According to HSE06 on r²SCAN+rVV10 geometries, t-Hf0.5Zr0.5O2:Al (P42/nmc) with 6.25% Al on the cation sublattice and 1.56% charge-compensating V_O on the O sublattice (lattice-matched to the polar phase's (111) plane under +2% biaxial strain, own minimum-energy orientation, cation disorder from a single Hf15Zr15Al2O63 SQS) (remark: the same calculation in r2SCAN+rVV10 missed its lab check; the tetragonal cell is distorted, and is tetragonal only on average) has a relative energy with respect to the ferroelectric Pca2_1 film of 9.0 meV per formula unit.

At the r²SCAN+rVV10 level, polar orthorhombic ZrO2 (space group 29) with cation-site Sc at 6.25% and compensating O vacancies on 1.56% of the O sublattice (lattice-matched to the polar phase's (111) plane under -1% biaxial strain, own minimum-energy orientation, cation disorder from a single Zr30Sc2O63 SQS) (remark: not checked against measurements) shows a relative energy with respect to the ferroelectric Pca2_1 film of -0.6 meV per formula unit.

According to PBEsol, t-HfO2:Al (P42/nmc) with 6.25% Al on the cation sublattice and 1.56% charge-compensating V_O on the O sublattice (lattice-matched to the polar phase's (111) plane under 0% biaxial strain, own minimum-energy orientation, cation disorder from a single Hf30Al2O63 SQS) (remark: the same calculation in r2SCAN+rVV10 missed its lab check; the tetragonal cell is distorted, and is tetragonal only on average) has a relative energy with respect to the ferroelectric Pca2_1 film of 21.9 meV per formula unit.

At the LDA level, t-Hf0.5Zr0.5O2:Y (P42/nmc) with 6.25% Y on the cation sublattice and 1.56% charge-compensating V_O on the O sublattice (lattice-matched to the polar phase's (001) plane under -2% biaxial strain, own minimum-energy orientation, cation disorder from a single Hf15Zr15Y2O63 SQS) (remark: the same calculation in r2SCAN+rVV10 missed its lab check) shows a relative energy with respect to the ferroelectric Pca2_1 film of -11.2 meV per formula unit.